Simulation summary

formula, space group, case, method, remark, result
gaseous WCl5(PMe3), -, name: pentachloro(trimethylphosphine)tungsten, binary-encounter-Bethe (BEB) theory on G0W0 levels//ωB97X-D3(BJ), not checked against measurements, Maxwell-averaged electron ionisation rate coefficient ⟨σv⟩ at T_e = 2 eV 9.7e-16 m³/s; Maxwell-averaged electron ionisation rate coefficient ⟨σv⟩ at T_e = 3 eV 8e-15 m³/s; Maxwell-averaged electron ionisation rate coefficient ⟨σv⟩ at T_e = 5 eV 5.2e-14 m³/s; Maxwell-averaged electron ionisation rate coefficient ⟨σv⟩ at T_e = 10 eV 2.7e-13 m³/s
"polar orthorhombic (Pca21) HfO2 with Y on 6.25% of the cation sites and compensating vacancies on 1.56% of the O sites, with the dopants filling adjacent cation planes in turn, normal to the polar phase's b axis", -, "stress-free, Hf30Y2O63 cell", r2SCAN, not checked against measurements, orientationally averaged ε_∞ 4.64
Cl diffusion along the Σ13 symmetric tilt grain boundary of bcc Mo with boundary plane (510) and tilt axis [001], -, -, PBEsol, the same calculation in r2SCAN missed its lab check, energy of the segregated solute minus that at its most stable site in bulk Mo -2.24 eV
amorphous In-Ga-Zn oxide (In:Ga:Zn = 4:1:1), -, "O atom (bonded to 4 In; 3.01 Å from the defect) (the lower in coupling of 2 such) at an O vacancy with one H 2.9 Å away (charge -1; as H on metal; the missing O was bonded to 3 In and 1 Zn; the metals nearest to the vacant site are In at 1.9 Å, In at 2.1 Å, Zn at 2.2 Å, In at 2.2 Å and In at 3.6 Å)", r2SCAN, "such values missed their lab check; a learned potential made the glass; it may ionize in a larger cell; metals trap two of the electrons, and in HSE06 such forms are almost never as stable as charge +1", oxygen-17 quadrupolar coupling C_Q 1.53 MHz; quadrupolar asymmetry 0.76
the gas-phase ligand exchange TaHCl4 + SiH4 → TaH2Cl3 + SiH3Cl, -, -, transition-state theory with Eckart tunneling on PBE0-D3(BJ)//ωB97X-D3(BJ), not checked against measurements, decadic logarithm of the reaction rate constant in cm³ per molecule per second at 100 °C in the high-pressure limit -25.2; decadic logarithm of the reaction rate constant in cm³ per molecule per second at 200 °C in the high-pressure limit -22.8; decadic logarithm of the reaction rate constant in cm³ per molecule per second at 300 °C in the high-pressure limit -21.1; decadic logarithm of the reaction rate constant in cm³ per molecule per second at 400 °C in the high-pressure limit -19.9
"initially bare Si(111), with adatoms and rest atoms (2×2), after adsorbing 7.8 Cl per nm²", -, "removal of one surface atom as SiCl4(g), 1.53 nm² cell", RPBE//r²SCAN+rVV10, "not checked against measurements; a rebuilt layer, which a real surface needn't reach; an upper bound", "lowest-energy removal cost among the sites examined, any ligands taken off the surface 2.19 eV"
clean hexagonal La2O3(0001), -, "ordered monolayer of the alcohol C4H10O (R-OH → RO* + H*, R = butyl, H* on a surface anion), 3.74 molecules per nm², 2 per cell", BEEF-vdW on rev-vdW-DF2 geometries, this kind of calculation missed its lab check; such changes were mostly too negative; includes a rearrangement of the surface, "surface-dipole contribution to the work function change on coating (vacuum-level step, no band bending) -1.16 eV"
amorphous indium gallium zinc oxide with an atomic ratio of In:Ga:Zn = 1:1:4, -, "O atom (bonded to 1 In, 1 Ga and 3 Zn; to 1 In, 1 Ga and 2 Zn without the defect; 3.49 Å from the defect) at interstitial H (charge +1; as a hydroxyl; nearest metals Zn at 2.4 Å, Zn at 2.4 Å, Zn at 2.5 Å, Zn at 2.7 Å and In at 2.7 Å)", HSE06 on r²SCAN geometries, such values missed their lab check; a learned potential made the glass, oxygen-17 quadrupolar coupling C_Q 1.57 MHz
breaking of the Si-N bond by OH⁻(aq) in SiN_x modeled as the cluster Si(NH2)2(OH)-NHSiH3, -, "4 further explicit waters, etchant at 1 mol/L, associative path", LC-ωPBE-D3(BJ)/SMD//B3LYP-D4, this method missed its lab check, "free energy of the pre-reaction complex with respect to the isolated reactants at 25 °C -4.7 kJ/mol; G_rel of the 1st TS (forming Si–O bond, 25 °C, zero at separated reactants) 53.6 kJ/mol; relative free energy ΔG of the adduct IM1 at 25 °C (separated reactants taken as zero) 24.6 kJ/mol; relative Gibbs energy of TS2 (hydrogen transfer, 25 °C, separated reactants as zero) 36.4 kJ/mol; G_rel of intermediate 2 (adduct, 25 °C, reference: reactants at infinite separation) 3.9 kJ/mol; relative free energy ΔG of the adduct INT3 at 25 °C with the separated reactants as reference 45.0 kJ/mol"
gallium vacancy near the interface of HfO2 with the (110) surface of GaAs, -, "7.1 Å into the GaAs from interface 2, the lower (110) face of GaAs against HfO2, at a site bonded to 4 As, Fermi level at the VBM of GaAs, against α-Ga", r2SCAN, one site in one model; the defect moves or rebonds away from this site; not checked against measurements, E^f (q = +3) 3.88 eV; E^f (q = +2) 3.95 eV; E^f (q = +1) 3.55 eV; E^f (q = 0) 3.82 eV
epitaxial Si on Si0.75Ge0.25(001) strained to the substrate lattice, -, Si atom (bonded to 4 Si at 2.36 to 2.37 Å; 2.9 Å from the defect's centre; 2.0 Å into the Si from the interface) at interstitial H (charge -1; 1.9 Å into the Si from the interface) in a stack, r²SCAN ΔSCF on HSE06 geometries, atoms' shifts narrowly missed their lab check; one small model of the interface; the frozen core made Si's shifts 12% too large in test molecules; includes this model's interface dipole, Si 2p binding energy minus its average over interior sites of the Si0.75Ge0.25 without the defect -0.28 eV
cubic Y2O3, Ia-3, "Zn on Y's site, on the Y site with 6 O neighbours at a mean 2.28 Å, net spin 0 μB at charge -1 and 1 μB at charge -2", HSE06, it has rearranged away from the named sites; one charge is never the lowest (negative U); the host itself traps this carrier about as well, (1−/2−) thermodynamic transition level above the valence band edge 5.54 eV; (1−/2−) thermodynamic transition level below the conduction band edge 0.12 eV
GaAs, "F-43m, no. 216", "Al on Ga's site at the Ga core of the 30° Shockley partial, Burgers vector 1/6⟨112⟩, line along ⟨110⟩, glide plane (111), core structure: glide set, with its core atoms paired along the line, one defect per 16.0 Å of line", r2SCAN, -, "nearest-neighbor distance of Al in bulk, q = 0 2.45 Å; Löwdin charge of Al in the bulk, charge state 0 0.36 e; bulk defect relaxation volume (q = 0) 0.3 Å3"
Ta, "Im-3m, no. 229", "interstitial Cl at the 1/2⟨111⟩ 71° mixed dislocation, Burgers vector 1/2⟨111⟩, line along ⟨111⟩, glide plane (110), one defect per 8.5 Å of line", PBEsol, -, nearest-neighbor distance of Cl in the bulk 2.21 Å; Löwdin charge of Cl in the bulk 0.56 e
bilayer of α-In2Se3-type Ga2Te3 (fourfold side up) on α-In2Se3-type Ga2Te3 (fourfold side down) in AbBcA AcBbA stacking, -, "sites lettered from the bottom, anions in capitals", rev-vdW-DF2, "not checked against measurements; rough, as the gap is nearly or fully closed; a layer's own planes slip at some shifts, so it may keep its form only by symmetry; sensitive to the choice of valence shells", relative energy ΔE (reference: AbBcA BaCcB stacking) 129.78 meV per unit cell; interlayer spacing d (between the facing atomic planes) 4.054 Å
bare NiAl(110), -, "recoil ejection of Ni from the surface, kick along the outward normal to the Ni atom, which has 4 Ni-Ni and 6 Ni-Al bonds to the surface and lies 0.17 Å below the highest atom, 0.92 nm² cell at 0 K, one trajectory after a recoil of 6.227 eV", r²SCAN molecular dynamics, -, local magnetic moment in the atomic spheres of the Ni at 129.4 fs 1.58 Bohr magnetons; local magnetic moment in the atomic spheres of the Ni at 180.05 fs 1.58 Bohr magnetons